Computed values

Mg2Zn3Se2Te3 in Cm, In substituting for Zn (site 1 of 3), 1 in 9 by PBEsol (remark: doubtful: the moment doesn't fit the electron count, so bands are partly filled on this k-mesh) → total magnetic moment per cell 0.692 μ_B, largest local spin magnetic moment μ_spin 0.139 μ_B
BiMnSe₂I in C2/m, point defect Si_Bi, 25% Si doping by TASK (remark: not the ground state; doubtful: the run may have ended in a false, metastable or unconverged electronic or spin state) → total magnetic moment per cell 21 μ_B
LiO in C2/m, Mg substituting for Li, 6.25% Mg by mTASK → total magnetic moment per cell 1 μ_B, largest local spin magnetic moment μ_spin 0.477 μ_B
PdSe2 in Pa-3, Cr substituting for Pd, 1 in 8 by HSE06 → total magnetic moment per cell 2.082 μ_B, largest local spin magnetic moment μ_spin 3.304 μ_B
Zr2Ti2CrN5 in I4mm, neutral Zr vacancy (site 2 of 2), 50-atom cell by HSE06 (remark: not the ground state; doubtful) → total magnetic moment per cell 14 μ_B
Cr₂MnSe₄ in Fd3̄m, point defect Oᵢ⁰, supercell of 28 atoms by MS0 → total magnetic moment per cell 44 μ_B, largest local spin magnetic moment μ_spin 4.389 μ_B
P₂WO₈ in C2/m, point defect Si_P (site 2 of 2), 1 out of 8 by LDA → total magnetic moment per cell 1 μ_B, largest local spin magnetic moment μ_spin 0.440 μ_B
ordered HgS₀.₂₅Te₀.₇₅ in P4̄m2, point defect Sb_Te (site 2 of 2), 8.33% Sb doping by r2SCAN+rVV10 (remark: doubtful: the moment doesn't fit the electron count, so bands are partly filled on this k-mesh) → total magnetic moment per cell 0.748 μ_B, largest local spin magnetic moment μ_spin 0.127 μ_B
MnMoWV in F4̄3m, point defect Sb_V, 1 out of 8 by r2SCAN (remark: doubtful: the moment doesn't fit the electron count, so bands are partly filled on this k-mesh) → total magnetic moment per cell 7.111 μ_B, largest local spin magnetic moment μ_spin 2.804 μ_B
AlGa₂B₂As₅ in R3m, point defect Cd_Ga (site 2 of 2), 1 out of 6 by PBEsol (remark: doubtful) → total magnetic moment per cell 0.156 μ_B, largest local spin magnetic moment μ_spin 0.025 μ_B
ordered ZnSn₀.₅Si₀.₅As₂ in I4̄2m, point defect Siᵢ⁰, supercell of 32 atoms by r2SCAN (remark: doubtful) → total magnetic moment per cell 0.222 μ_B, largest local spin magnetic moment μ_spin 0.026 μ_B
Pb₃SrTe₄ in Cmmm, point defect V_Sr⁰, supercell of 32 atoms by HSE06 (remark: doubtful) → total magnetic moment per cell 0.490 μ_B, largest local spin magnetic moment μ_spin 0.120 μ_B